First-principles data

Task: estimate the r2SCAN meta-GGA result for a titanium substitutional on hafnium next to a fluorine substitutional on oxygen in ordered Hf0.5Zr0.5O2 (space group Pc) (polar orthorhombic phase, Hf and Zr in alternate (001) planes, charge +1, on the O site with 2 Hf at 2.04 to 2.13 Å and 1 Zr at 2.17 Å) (remark: such values missed their lab check, which had only other elements; the frozen core may make Hf's shifts 10 to 20% too large).
Answer: initial-state Hf 4f binding-energy shift from the perfect crystal (one atom 3.0 Å from the defect's centre) 0.35 eV

Q: What does r2SCAN meta-GGA give for F on O's site next to a vacancy of Hf in HfSiO4 (space group I41/amd) (charge -1) (remark: such values missed their lab check, which had only other elements; the frozen core may make Hf's shifts 10 to 20% too large)?
A: The initial-state Hf 4f binding-energy shift from the perfect crystal (one atom 2.9 Å from the defect's centre) is -0.39 eV.

Task: estimate the r2SCAN meta-GGA result for an yttrium substitutional on hafnium next to a tungsten substitutional on hafnium in m-HfO2 (charge +1) (remark: such values missed their lab check, which had only other elements).
Answer: initial-state Hf 4f binding-energy shift from the perfect crystal (one atom 3.4 Å from the defect's centre) 0.38 eV, initial-state Hf 4f binding-energy shift from the perfect crystal (one atom 4.5 Å from the defect's centre, the lower in value of 2 sorts there) 0.03 eV and initial-state Hf 4f binding-energy shift from the perfect crystal (one atom 4.5 Å from the defect's centre, the higher in value of 2 sorts there) 0.30 eV